r2SCAN+rVV10 predicts that the (105) surface plane of Zr$_{3}$N$_{2}$ [Immm] has a surface energy of 2.19 J/m². r2SCAN+rVV10 predicts that the (001) surface plane of CrCd$_{4}$In$_{7}$Sn$_{4}$As$_{16}$ [I$\bar{4}$] has a surface energy of 0.83 J/m². r2SCAN+rVV10 gives the (11$\bar{2}$0) surface plane of HfTi$_{3}$ [P6/mmm] a surface energy of 2.43 J/m². r²SCAN gives the (121) surface plane of perovskite calcium ruthenium trioxide a surface energy of 1.43 J/m². r²SCAN predicts that the (31$\bar{3}$) surface plane of Rb$_{2}$B$_{2}$Se$_{7}$ [C2/c] has a surface energy of 0.19 J/m². r2SCAN+rVV10 gives the (201) surface plane of KPb$_{4}$Se$_{5}$ [C2/m] a surface energy of 0.36 J/m². r²SCAN gives the (103) surface plane of SrPd$_{2}$Ga$_{2}$ [P4/nmm] a surface energy of 0.93 J/m². r²SCAN gives the (001) surface plane of Y$_{5}$Re$_{2}$O$_{12}$ [C2/m] a surface energy of 1.19 J/m². r2SCAN+rVV10 predicts that the (221) surface plane of HfRh$_{3}$B [Pm$\bar{3}$m] has a surface energy of 2.75 J/m². r2SCAN+rVV10 predicts that the (310) surface plane of lanarkite-type lead oxymolybdate has a surface energy of 0.47 J/m². r²SCAN predicts that the (116) surface plane of chalcopyrite cadmium germanium diphosphide [I$\bar{4}$2d] has a surface energy of 0.78 J/m². r²SCAN predicts that the (102) surface plane of Ag$_{2}$InAlSe$_{4}$ [I$\bar{4}$] has a surface energy of 0.42 J/m².